Calculated properties

monoclinic rubidium silver gold phosphide (Rb₄AgAuP₂) (C2/m)
functional: r2SCAN+rVV10 shifted to the HSE06 gap
calculated excess of the optical onset over the energy gap: 0.52 eV
energy at which direct absorption first reaches 10 per micrometre: 2.45 eV
coefficient of direct absorption for 589 nm light: 0.61 per μm
ideal solar cell efficiency η (thickness L = 0.5 μm, direct absorption): 19.5 %

Ag2ZnBr4 (I-42m)
functional: HSE06 hybrid DFT
calculated lowest direct bandgap: 3.24 eV
calculated energy gap including spin-orbit interaction: 3.16 eV